At the a learned potential, on slabs that it relaxed and DFT didn't level, cubic ordered GaSb₀.₂₅As₀.₇₅ (P4̄3m, cubic) (face: (1 0 0)) shows a weighted surface energy ⟨γ⟩ from the Wulff construction (slabs optimised with an ML potential, not with DFT) of 0.80 J/m², a percentage area of the dominant form in the equilibrium habit, from slabs optimised with a machine-learned interatomic potential and not DFT of 97 %, an equilibrium morphology flatness from MLFF-optimised slabs without DFT re-optimisation of 1, an elongation of the Wulff polyhedron based on surface slabs relaxed by a machine-learned force field instead of DFT of 1, a sphericity Ψ of the Wulff construction from slabs optimized with a machine-learned interatomic potential and not with DFT of 0.91 and a relative area of the {100} form in the equilibrium morphology (slabs optimised with a machine-learning force field, not by DFT) of 3 %.

According to a learned potential, on slabs that it relaxed and DFT didn't, monoclinic Zr₂Ti₃N₆ (C2/m, monoclinic) has a weighted surface energy ⟨γ⟩ from the Wulff construction (slabs optimised with an ML potential, not with DFT) of 1.58 J/m², a percentage area of the dominant form in the equilibrium habit, from slabs optimised with a machine-learned interatomic potential and not DFT of 47 %, an equilibrium morphology flatness from MLFF-optimised slabs without DFT re-optimisation of 1.07, an elongation of the Wulff polyhedron based on surface slabs relaxed by a machine-learned force field instead of DFT of 1.02 and a sphericity Ψ of the Wulff construction from slabs optimized with a machine-learned interatomic potential and not with DFT of 0.83.

According to a learned potential, on slabs that it relaxed and DFT didn't, tetragonal CaFe₄B₄ (P4₂/n, tetragonal) has a weighted surface energy ⟨γ⟩ from the Wulff construction (slabs optimised with an ML potential, not with DFT) of 2.48 J/m², a percentage area of the dominant form in the equilibrium habit, from slabs optimised with a machine-learned interatomic potential and not DFT of 22 %, an equilibrium morphology flatness from MLFF-optimised slabs without DFT re-optimisation of 1, an elongation of the Wulff polyhedron based on surface slabs relaxed by a machine-learned force field instead of DFT of 1.36 and a sphericity Ψ of the Wulff construction from slabs optimized with a machine-learned interatomic potential and not with DFT of 0.95.

According to a learned potential, on slabs that it relaxed and DFT didn't, orthorhombic FeB (Pnma, orthorhombic) has a weighted surface energy ⟨γ⟩ from the Wulff construction (slabs optimised with an ML potential, not with DFT) of 2.84 J/m², a percentage area of the dominant form in the equilibrium habit, from slabs optimised with a machine-learned interatomic potential and not DFT of 29 %, an equilibrium morphology flatness from MLFF-optimised slabs without DFT re-optimisation of 1.1, an elongation of the Wulff polyhedron based on surface slabs relaxed by a machine-learned force field instead of DFT of 1.05 and a sphericity Ψ of the Wulff construction from slabs optimized with a machine-learned interatomic potential and not with DFT of 0.95.